formula, case, method, work function [eV], expt.
N1 Ti1(110), slab thickness = 13.5 Å, GGA-PBEsol, 3.21, N1 Ti1 (Fm-3m): work function = 3.74 eV (approximate value)